Simulation summary

across-type hop 28 of one Si atom along Si³⁺–O–Si⁴⁺ at the Si(001)–SiO2 boundary (model A, 167° Si–O–Si bridge); PET-MAD (a learned potential); reaction energy of the hop: -0.125 eV; activation energy for migration: 0.491 eV
Σ27(115) Cu GB with S_i in cavity 1; LDA (CP2K, on a learned potential's structure, transmission mesh ang: 130); specific resistance AR: 0.6078 fΩ m²
oxygen on a monolayer of Ti on Re(0001); HSE06 (VASP); E_ads(O) at 1/4 ML: -7.00 eV
oxygen on Pd(111), after 1 L of O2 at 700 K; the mean of r2SCAN and BEEF-vdW; differential E_ads(O) at final coverage: -1.41 eV; mean adsorption energy of oxygen: -1.42 eV
oxygen adlayer formed by 3 langmuirs of O2 at 350 K on Ru(0001) strained by +2%; kinetic Monte Carlo on the mean of r2SCAN and BEEF-vdW; surface coverage of O atoms: 0.28 ML
Se for Si in plane 1 (site 3, with 4 Ti, 1 Ge and 1 Si as neighbours) at a contact of amorphous Ti0.50(Si,Ge)0.50 on Si0.5Ge0.5, sample 10; PET-MAD (a learned potential, unrelaxed); impurity segregation energy from the bulk: -1.98 eV
O2/Ir(111) (clean surface); BEEF-vdW (Quantum ESPRESSO) (remark: may be unconverged); Φ before O2 adsorption: 5.64 eV
O/Ag(111) (1000 L O2 at 250 K); kinetic Monte Carlo on PET-MAD (a learned potential); surface coverage of O atoms: 0.23 ML
Si(+1)–O–Si(+4) diffusion step for Ge at crossing 11 (130° Si–O–Si angle) of the model D Si(110)–SiO2 boundary; r2SCAN (VASP, relaxed, arrangements: 3, test path: True); defect formation energy E_form, taking the atom in crystalline silicon as the reference: 3.43 eV; activation energy for migration: 0.758 eV
In for Si in plane 2 (site 3, with 4 Si as neighbours) at a contact of amorphous Ti0.33Si0.67 on Si, sample 4; r2SCAN (VASP, relaxed, spin orbit: False); impurity segregation energy from the bulk: -0.599 eV; n-SBH change: 0.381 eV; dopant-induced volume change: 8.63 Å3
B_Si at the a-Ti0.50(Si,Ge)0.50/Si0.5Ge0.5 interface (wide sample 9, layer 2, site 1, nearest neighbors: 3 Ge, 1 Si); r2SCAN (VASP, relaxed); impurity segregation energy from the bulk: -0.0638 eV; n-SBH change: 0.165 eV; dopant-induced volume change: -11.0 Å3
oxygen on a monolayer of Re on Ni on Pd(111) at -4.9% strain; r2SCAN (our DFT code) (remark: may be unconverged); change in surface work function upon adsorption of 1/4 ML: -0.10 eV
Al replacing Si in atomic plane 1 of the interface between amorphous Ti0.50Si0.50 and Si (site 5, coordinated to 1 Ti and 4 Si, wide sample 6); HSE06 + SOC; impurity segregation energy from the bulk: -1.30 eV; n-SBH change: 0.0862 eV
Pb hopping along Si⁰-Ge(for Si³⁺)-S(for O) at a Si(001)/SiO2 interface, model A (entry 1: Si-Si 2.39 Å, Si-O-Si 118°) at +2.5% strain; r2SCAN (CP2K, on a learned potential's structure); defect formation energy E_form, taking the atom in crystalline silicon as the reference: 2.43 eV; reaction energy of the hop: -1.17 eV
(20-23) grain boundary of ruthenium whose interstitial holes 1 and 3 are both filled by O; PET-MAD (a learned potential); ΔE_seg per defect: -1.32 eV; excess free volume: 0.692 Å
oxygen on a monolayer of Mg on Ta(110); PET-MAD (a learned potential); E_ads(O) at 1/4 ML: -5.62 eV; energy of adsorption of additional oxygen from 1/4 up to 1/2 monolayer coverage: -6.19 eV; energy of adsorption of additional oxygen from 1/2 up to 1 monolayer coverage: -4.40 eV; perpendicular O vibrational frequency at 1/4 ML: 230 cm^-1
O2 on Re(0001) precovered with 3/4 ML O under -4% strain; the mean of r2SCAN and BEEF-vdW; activation energy for O2 dissociation: 0.48 eV; dissociative chemisorption energy ΔE_diss of O2: -5.48 eV; Φ before O2 adsorption: 6.63 eV
oxygen on Be(0001) at +4.5% strain; BEEF-vdW (VASP); E_ads(O) at 1/4 ML: -4.03 eV; energy of adsorption of additional oxygen from 1/4 up to 1/2 monolayer coverage: -4.28 eV; energy of adsorption of additional oxygen from 1/2 up to 1 monolayer coverage: -3.45 eV; change in surface work function upon adsorption of 1/4 ML: 0.32 eV
N diffusion step at a rough (001) Si/SiO2 boundary (strain +0.4%, path Si³⁺→O→Si⁴⁺, across #1, Si-O-Si = 115°); PET-MAD (a learned potential); reaction energy of the hop: -0.443 eV; activation energy for migration: 0.554 eV
S-doped Mo Σ13(134) boundary (dopant on the loose substitutional site); PET-MAD (a learned potential); ΔE_seg per defect: -1.23 eV; interfacial energy of the grain boundary: 0.96 J/m^2; excess free volume: 0.709 Å
Ir Σ9(221) GB with interstitial Si at site 1; PET-MAD (a learned potential, grain ang: 20, relaxed ang: 14); ΔE_seg per defect: -0.764 eV; excess free volume: 0.704 Å
a Σ3 twist (110) grain boundary in Cu; PET-MAD (a learned potential); excess free volume: 0.0962 Å
S_Ge at the a-Ti0.50Ge0.50/Ge contact (sample 3, plane 1, site 1, neighbours: 1 Ti, 4 Ge); PET-MAD (a learned potential, unrelaxed); impurity segregation energy from the bulk: -1.11 eV
B for Si in plane 3 (site 1, with 4 Si as neighbours) at a contact of amorphous Hf0.50Si0.50 on Si, sample 1; r2SCAN (VASP, relaxed, spin orbit: False); impurity segregation energy from the bulk: -0.522 eV; n-SBH change: 0.585 eV; dopant-induced volume change: -11.2 Å3
S migration from O via Si⁴⁺ to S substituting for O in amorphous SiO2 (model E, site 31, Si–O–Si angles 120° and 120°); PET-MAD (a learned potential, repeats: 2x2x1); reaction energy of the hop: -0.921 eV; activation energy for migration: 1.31 eV
SiI2 + H3Ge–NH2 insertion reaction; MP2 (Psi4); well depth of the reactant complex: 115.17 kJ/mol; barrier to insertion: -29.40 kJ/mol; overall reaction energy: -231.29 kJ/mol
2-fold supercell of the molybdenum Σ7(123) grain boundary with the atom at the tight site removed; DFT (r2SCAN); ΔE_seg per defect: -1.54 eV; interfacial energy of the grain boundary: 2.66 J/m^2; excess free volume: 0.358 Å; specific resistance AR: 0.9323 fΩ m²
oxygen on Ti(0001); r2SCAN (VASP); E_ads(O) at 1/4 ML: -6.36 eV; energy of adsorption of additional oxygen from 1/4 up to 1/2 monolayer coverage: -6.08 eV; energy of adsorption of additional oxygen from 1/2 up to 1 monolayer coverage: -5.42 eV; change in surface work function upon adsorption of 1/4 ML: -0.18 eV; perpendicular O vibrational frequency at 1/4 ML: 463 cm^-1
boron diffusing via Si⁰–Si³⁺–O at the SiO2/Si(110) interface strained by -6.0% (model A, entry 1: d(Si–Si) = 2.33 Å, ∠Si–O–Si = 125°); PET-MAD (a learned potential); reaction energy of the hop: -1.11 eV; activation energy for migration: 1.40 eV
Se_Si at the a-Mo0.33Si0.67/Si contact (sample 1, plane 1, site 1, neighbours: 1 Mo, 4 Si); DFT (r2SCAN); dopant-induced volume change: 6.20 Å3; energy remaining after the dopant is removed: 0.0017 eV; magnitude of the residual volume change after removing the dopant: 0.31 Å3
B(OH) + H3Si–SiH2OH insertion reaction; CCSD(T) at the basis limit; barrier to insertion: 32.13 kJ/mol; overall reaction energy: -181.23 kJ/mol; singlet-triplet energy gap ΔEST of the attacker: 299.75 kJ/mol
substitutional As on Si site 1 (3 Ge and 1 Si neighbors) in layer 1 of the a-Ti0.50(Si,Ge)0.50/Si0.5Ge0.5 interface (sample 15); DFT (r2SCAN); dopant-induced volume change: 1.94 Å3; energy remaining after the dopant is removed: 0.00081 eV; magnitude of the residual volume change after removing the dopant: 0.036 Å3